At the PBEsol level, VHfTaC3 (P-3m1, #164) shows a N(E) within ~0.4 eV of EF of 0.333 states/eV per atom, an isotropic shear modulus μ (Hill approximation) of 214.2 GPa, an E_VRH of 518.4 GPa, a C11 of 570.0 GPa, a C12 of 149.8 GPa and a C13 of 174.7 GPa.
According to LDA, Ta8AlGaGe2 (P422, #89) (biaxial ε∥ = -2.4%, (001) plane) has a N(E) within ~0.4 eV of EF of 0.568 states/eV per atom.
According to LDA, CrSnGe (I4mm, #107) has a N(E) within ~0.4 eV of EF of 0.590 states/eV per atom and a highest Γ-point phonon frequency of the simulation cell of 276.0 cm-1.
Measurements on MnAu (P4/mmm) find an ordered moment of 4.6 μB (CsCl type, tetragonally distorted at room temperature, for Mn, extrapolated to 0 K). According to HSE06, MnAu (P4/mmm) has a N(E) within ~0.4 eV of EF of 0.313 states/eV per atom, a highest Γ-point phonon frequency of the simulation cell of 177.6 cm-1 and a maximum local spin moment of 4.573 μB.